First-principles data

According to HSE06 on r²SCAN geometries, an In atom (bonded to 5 O; 2.64 Å from the defect) at an O vacancy holding two H (charge +2; as one H on metal and a hydroxyl; the missing O was bonded to 3 In; nearest metals In at 2.1 Å, In at 2.1 Å, In at 2.2 Å, In at 3.0 Å and In at 3.5 Å) in amorphous In-Ga-Zn oxide (In:Ga:Zn = 4:1:1) (remark: such values missed their lab check, which had only other elements; a learned potential made the glass; the structure isn't a minimum in HSE06) has a ¹¹⁵In quadrupolar coupling constant C_Q of 252 MHz.

At the r²SCAN level, an In atom (neighbours O at 2.03, 2.04, 2.05 and 2.10 Å; nearest metal Ga at 3.14 Å; 2.17 Å from the defect) at an O vacancy (charge +2; the missing O was bonded to 3 In; nearest metals In at 2.2 Å, In at 2.3 Å, In at 2.4 Å, Ga at 3.6 Å and Ga at 3.8 Å) in a-In-Ga-O (cation ratio In:Ga = 3:1) (remark: such values missed their lab check, which had only other elements; a learned potential made the glass; includes a lasting rearrangement of the glass) shows a ¹¹⁵In quadrupolar coupling constant C_Q of 180 MHz and an EFG tensor asymmetry of 0.81.

At the LAK on r²SCAN geometries level, an In atom (neighbours O at 2.11, 2.17, 2.23, 2.27 and 2.35 Å; H at 1.85 Å; nearest metal Ga at 3.06 Å; 1.85 Å from the defect) at interstitial H (charge -1; as H on metal; nearest metals In at 1.8 Å, In at 2.0 Å, Ga at 2.7 Å, Ga at 2.9 Å and Ga at 3.0 Å) in a-In-Ga-O (cation ratio In:Ga = 1:2) (remark: such values missed their lab check, which had only other elements; a learned potential made the glass; usually not the lowest form at this charge) shows a ¹¹⁵In quadrupolar coupling constant C_Q of 275 MHz and an EFG tensor asymmetry of 0.69.

According to r²SCAN, an In atom (bonded to 5 O; 3.51 Å from the defect) at interstitial H (charge -1; as a hydroxyl; nearest metals Zn at 2.3 Å, Zn at 2.3 Å, Zn at 2.5 Å, Zn at 2.6 Å and Zn at 2.8 Å) in amorphous In-Ga-Zn oxide (In:Ga:Zn = 2:1:3) (remark: such values missed their lab check, which had only other elements; a learned potential made the glass; metals trap two of the electrons, and in HSE06 such forms are almost never as stable as charge +1; includes a lasting rearrangement of the glass) has a ¹¹⁵In quadrupolar coupling constant C_Q of 212 MHz and an EFG tensor asymmetry of 0.29.

According to r²SCAN, an In atom (bonded to 6 O at 2.06 to 2.63 Å) in a-In-Zn-O (cation ratio In:Zn = 5:1) (defect-free, quenched sample 3) (remark: such values missed their lab check, which had only other elements; a learned potential made the glass) has a ¹¹⁵In quadrupolar coupling constant C_Q of 238 MHz and an EFG tensor asymmetry of 0.86.

According to HSE06 on r²SCAN geometries, an In atom (bonded to 6 O at 2.13 to 2.24 Å) in amorphous In-Ga-Zn-O (In:Ga:Zn = 3:1:1) (defect-free, quenched sample 8) (remark: such values missed their lab check, which had only other elements; a learned potential made the glass) has a ¹¹⁵In quadrupolar coupling constant C_Q of 168 MHz.

At the r²SCAN level, an In atom (neighbours O at 2.06, 2.19, 2.21 and 2.39 Å; H at 1.77 Å; nearest metal Zn at 3.18 Å; 1.72 Å from the defect) at an O vacancy holding one H (charge +1; as H on metal; the missing O was bonded to 1 In, 1 Ga and 1 Zn; nearest metals In at 1.7 Å, Zn at 2.1 Å, Ga at 2.4 Å, In at 3.2 Å and In at 3.4 Å) in amorphous In-Ga-Zn-O (In:Ga:Zn = 2:3:1) (remark: such values missed their lab check, which had only other elements; a learned potential made the glass; includes a lasting rearrangement of the glass) shows a ¹¹⁵In quadrupolar coupling constant C_Q of -369 MHz and an EFG tensor asymmetry of 0.49.

According to HSE06 on r²SCAN geometries, an In atom (bonded to 6 O; 3.43 Å from the defect) at an O vacancy (charge +2; the missing O was bonded to 1 In and 2 Ga; nearest metals Ga at 2.5 Å, In at 2.7 Å, In at 3.4 Å, Ga at 3.6 Å and Ga at 3.7 Å) in amorphous In-Ga oxide (In:Ga = 1:5) (remark: such values missed their lab check, which had only other elements; a learned potential made the glass; includes a lasting rearrangement of the glass) has a ¹¹⁵In quadrupolar coupling constant C_Q of -158 MHz.

According to r²SCAN, an In atom (neighbours O at 2.09, 2.15, 2.18, 2.23 and 2.55 Å; H at 1.82 Å; nearest metal Zn at 2.80 Å; 1.82 Å from the defect) at an O vacancy with one H 3.4 Å away (charge -1; as H on metal; the missing O was bonded to 3 In and 1 Zn; the metals nearest to the vacant site are Zn at 1.6 Å, In at 1.9 Å, In at 1.9 Å, In at 2.8 Å and In at 3.4 Å) in amorphous In-Zn oxide (In:Zn = 1:1) (remark: such values missed their lab check, which had only other elements; a learned potential made the glass; it may ionize in a larger cell; metals trap two of the electrons, and in HSE06 such forms are almost never as stable as charge +1) has a ¹¹⁵In quadrupolar coupling constant C_Q of -225 MHz and an EFG tensor asymmetry of 0.60.

At the r²SCAN level, an In atom (bonded to 6 O; 2.65 Å from the defect) at interstitial H (charge +1; as a hydroxyl; nearest metals In at 2.6 Å, Zn at 2.7 Å, In at 2.8 Å, In at 2.8 Å and Ga at 2.9 Å) in amorphous In-Ga-Zn-O (In:Ga:Zn = 5:1:6) (remark: such values missed their lab check, which had only other elements; a learned potential made the glass) shows a ¹¹⁵In quadrupolar coupling constant C_Q of -321 MHz and an EFG tensor asymmetry of 0.64.

According to LAK on r²SCAN geometries, an In atom (bonded to 6 O; 3.94 Å from the defect) at an O vacancy holding one H (charge -1; as H on metal; the missing O was bonded to 2 In and 1 Ga; nearest metals Ga at 1.7 Å, In at 1.8 Å, In at 2.2 Å, Ga at 3.1 Å and Ga at 3.4 Å) in amorphous In-Ga-Zn oxide (In:Ga:Zn = 3:2:1) (remark: such values missed their lab check, which had only other elements; a learned potential made the glass; it may ionize in a larger cell; metals trap two of the electrons, and in HSE06 such forms are almost never as stable as charge +1) has a ¹¹⁵In quadrupolar coupling constant C_Q of 142 MHz.

According to r²SCAN, an In atom (bonded to 6 O at 2.07 to 2.35 Å) in a-In-Zn-O (cation ratio In:Zn = 2:1) (defect-free, quenched sample 6) (remark: such values missed their lab check, which had only other elements; a learned potential made the glass) has a ¹¹⁵In quadrupolar coupling constant C_Q of -190 MHz and an EFG tensor asymmetry of 0.55.

According to HSE06 on r²SCAN geometries, an In atom (bonded to 6 O; 3.30 Å from the defect) at interstitial H (charge +1; as a hydroxyl; nearest metals In at 2.7 Å, In at 2.7 Å, In at 2.9 Å, Zn at 3.1 Å and In at 3.1 Å) in amorphous In-Ga-Zn oxide (In:Ga:Zn = 10:1:1) (remark: such values missed their lab check, which had only other elements; a learned potential made the glass) has a ¹¹⁵In quadrupolar coupling constant C_Q of -179 MHz.

At the r²SCAN level, an In atom (bonded to 6 O; 2.26 Å from the defect) at an O vacancy (charge +2; the missing O was bonded to 3 In; nearest metals In at 2.2 Å, In at 2.3 Å, In at 2.4 Å, In at 3.1 Å and In at 3.2 Å) in amorphous In2O3 (remark: such values missed their lab check, which had only other elements; a learned potential made the glass) shows a ¹¹⁵In quadrupolar coupling constant C_Q of 190 MHz and an EFG tensor asymmetry of 0.43.

At the HSE06 on r²SCAN geometries level, an In atom (bonded to 5 O at 2.08 to 2.38 Å) in a-In-Ga-O (cation ratio In:Ga = 2:1) (defect-free, quenched sample 5) (remark: such values missed their lab check, which had only other elements; a learned potential made the glass) shows a ¹¹⁵In quadrupolar coupling constant C_Q of 249 MHz.

At the r²SCAN level, an In atom (bonded to 4 O; to 5 O without the defect; 3.12 Å from the defect) at interstitial H (charge -1; as a hydroxyl; nearest metals Zn at 2.3 Å, In at 2.4 Å, Zn at 2.5 Å, Zn at 2.6 Å and In at 3.1 Å) in a-In-Zn-O (cation ratio In:Zn = 1:2) (remark: such values missed their lab check, which had only other elements; a learned potential made the glass; it may ionize in a larger cell; metals trap two of the electrons, and in HSE06 such forms are almost never as stable as charge +1; includes a lasting rearrangement of the glass) shows a ¹¹⁵In quadrupolar coupling constant C_Q of 193 MHz and an EFG tensor asymmetry of 0.87.

According to r²SCAN, an In atom (bonded to 5 O and 1 H; to 6 O without the defect; 1.84 Å from the defect) at an O vacancy holding one H (charge -1; as H on metal; the missing O was bonded to 4 In; nearest metals In at 1.7 Å, In at 1.8 Å, In at 2.2 Å, In at 2.4 Å and Zn at 3.2 Å) in amorphous In-Ga-Zn-O (In:Ga:Zn = 5:1:3) (remark: such values missed their lab check, which had only other elements; a learned potential made the glass; it may ionize in a larger cell; metals trap two of the electrons, and in HSE06 such forms are almost never as stable as charge +1) has a ¹¹⁵In quadrupolar coupling constant C_Q of 227 MHz and an EFG tensor asymmetry of 0.65.

At the LAK on r²SCAN geometries level, an In atom (bonded to 5 O; 3.29 Å from the defect) at an O vacancy (charge +2; the missing O was bonded to 1 In and 1 Ga; nearest metals In at 2.3 Å, Zn at 2.9 Å, Ga at 3.1 Å, In at 3.2 Å and In at 3.3 Å) in InGaZnO₄ (amorphous, quench rate = 3 K/ps) (remark: such values missed their lab check, which had only other elements; a learned potential made the glass; includes a lasting rearrangement of the glass) shows a ¹¹⁵In quadrupolar coupling constant C_Q of -197 MHz.

At the r²SCAN level, an In atom (with a share of the trapped electrons; neighbours O at 2.09, 2.12, 2.19 and 2.22 Å; nearest metal In at 2.87 Å; 4.29 Å from the defect) at interstitial H (charge -1; as a hydroxyl; nearest metals Zn at 2.5 Å, In at 2.8 Å, In at 3.0 Å, In at 3.1 Å and Zn at 3.2 Å) in amorphous In-Ga-Zn-O (In:Ga:Zn = 2:1:2) (remark: such values missed their lab check, which had only other elements; a learned potential made the glass; metals trap two of the electrons, and in HSE06 such forms are almost never as stable as charge +1) shows a ¹¹⁵In quadrupolar coupling constant C_Q of 118 MHz and an EFG tensor asymmetry of 0.16.